Computed values

MgZnO2 (space group C2/m), -1.5% biaxial strain in the (001) plane
functional: rigid-ion Morse (force field)
energy difference ΔE with respect to the unstrained lattice: 4.823 meV atom⁻¹
mean in-plane stress (negative in compression): -5.726 GPa

CaF2-type CoSi2, (001) in-plane biaxial strain of -0.75%
functional: PET-OMAD-S (machine-learned potential)
energy difference ΔE with respect to the unstrained lattice: 1.215 meV atom⁻¹
mean in-plane stress (negative in compression): -2.074 GPa

monoclinic Cr2MnS4 (space group C2/m, monoclinic), [010] axis strained uniaxially by +1.2%
functional: CHGNet 0.3.0 (machine-learned potential)
energy difference ΔE with respect to the unstrained lattice: 0.447 meV atom⁻¹
uniaxial stress (+ tensile, − compressive): 0.722 GPa

trigonal ordered Na0.5Li2.5P (space group P3m1, trigonal), (0001) in-plane biaxial strain of +2%
functional: DFT-PBEsol
energy difference ΔE with respect to the unstrained lattice: 3.381 meV atom⁻¹
mean in-plane stress (negative in compression): 1.838 GPa